First-principles data

1. 4H-SiC in P63mc, Cl on C's site next to a vacancy of C, 4H polytype, charge +2, spin 1/2, on the quasi-cubic site of C and the quasi-cubic site of C, about C1 symmetry, nucleus: C with 4 Si at 1.87 to 2.04 Å, 3.41 Å from the atom with the most spin: r2SCAN on HSE06 geometries local spin population from Voronoi analysis 0.048 electrons
2. c-silicon, nitrogen–gold complex ($\mathrm{N_{Si}}$–$\mathrm{Au_{Si}}$), charge 0, spin 1, about C3v symmetry, nucleus: Si with 4 Si at 2.34 to 2.36 Å, 3.84 Å from the atom with the most spin, mean of 6 alike: r2SCAN on HSE06 geometries (remark: the ground state is unsure) local spin population from Voronoi analysis 0.042 electrons
3. HfO2 in Pca21, C on O's site, charge +1, spin 1/2, on the O site with 4 Hf at a mean 2.18 Å, about C1 symmetry, nucleus: Hf with 6 O at 2.05 to 2.25 Å and 1 C at 2.36 Å, 2.36 Å from the atom with the most spin: DD-PBE0 on HSE06 geometries (remark: the electron may be partly the host's own) local spin population from Voronoi analysis 0.054 electrons